DFT results

Crystal	Symmetry	Method	Result
Cs2Cu3VF12	C2/m	r²SCAN+U shifted to the HSE06 gap	refractive index at 589 nm (at 11° from c) 1.58; refractive index at 589 nm (along b) 1.62; refractive index at 589 nm (at 21° from a) 1.63
RuPS	P21	r²SCAN shifted to the HSE06 gap	refractive index at 589 nm (nearly perpendicular to the bc plane) 4.24; refractive index at 589 nm (at 5° from c) 4.44; refractive index at 589 nm (along b) 4.72
Ba3ZrF10	Cmcm	r²SCAN shifted to the HSE06 gap	refractive index at 589 nm (along a) 1.56; refractive index at 589 nm (along b) 1.55; refractive index at 589 nm (along c) 1.57
SrMoAsO6	P312	r²SCAN+U shifted to the HSE06 gap	refractive index at 589 nm (across c) 2.26; refractive index at 589 nm (along c) 2.02